Relaxed structures from a DFT study of a 6-layer stack of WS2 in AbA BcB AbA BcB CaC AbA stacking; sites lettered from the bottom, anions in capitals

They can include metastable forms, forms that only their symmetry keeps from distorting, and reference structures, such as a clean host or a free molecule. Many lattices were held, and may come from another functional.

A free-standing sheet (12 S and 6 W atoms), relaxed in r2SCAN+rVV10:
18
Lattice="2.7482 -1.5867 0 2.7482 1.5867 0 0 0 49" pbc="T T F"
S 0 0 7.302
W 1.832 0 8.866
S 0 0 10.431
S 1.832 0 13.563
W 3.664 0 15.127
S 1.832 0 16.692
S 0 0 19.812
W 1.832 0 21.376
S 0 0 22.941
S 1.832 0 26.059
W 3.664 0 27.624
S 1.832 0 29.189
S 3.664 0 32.308
W 0 0 33.872
S 3.664 0 35.438
S 0 0 38.569
W 1.832 0 40.133
S 0 0 41.698

A free-standing sheet (12 S and 6 W atoms), relaxed in rev-vdW-DF2:
18
Lattice="2.7455 -1.5851 0 2.7455 1.5851 0 0 0 49" pbc="T T F"
S 0 0 7.397
W 1.83 0 8.976
S 0 0 10.555
S 1.83 0 13.607
W 3.661 0 15.186
S 1.83 0 16.765
S 0 0 19.816
W 1.83 0 21.395
S 0 0 22.975
S 1.83 0 26.026
W 3.661 0 27.604
S 1.83 0 29.184
S 3.661 0 32.235
W 0 0 33.814
S 3.661 0 35.394
S 0 0 38.445
W 1.83 0 40.024
S 0 0 41.603

A free-standing sheet (12 S and 6 W atoms), relaxed in optB86b-vdW:
18
Lattice="2.7439 -1.5842 0 2.7439 1.5842 0 0 0 49" pbc="T T F"
S 0 0 7.356
W 1.829 0 8.935
S 0 0 10.515
S 1.829 0 13.582
W 3.659 0 15.162
S 1.829 0 16.741
S 0 0 19.807
W 1.829 0 21.387
S 0 0 22.967
S 1.829 0 26.033
W 3.659 0 27.612
S 1.829 0 29.193
S 3.659 0 32.258
W 0 0 33.838
S 3.659 0 35.418
S 0 0 38.485
W 1.829 0 40.065
S 0 0 41.644

A free-standing sheet (12 S and 6 W atoms), relaxed in LDA:
18
Lattice="2.7114 -1.5654 0 2.7114 1.5654 0 0 0 49" pbc="T T F"
S 0 0 7.757
W 1.808 0 9.321
S 0 0 10.888
S 1.808 0 13.822
W 3.615 0 15.388
S 1.808 0 16.954
S 0 0 19.896
W 1.808 0 21.463
S 0 0 23.029
S 1.808 0 25.973
W 3.615 0 27.538
S 1.808 0 29.105
S 3.615 0 32.045
W 0 0 33.611
S 3.615 0 35.178
S 0 0 38.112
W 1.808 0 39.678
S 0 0 41.243
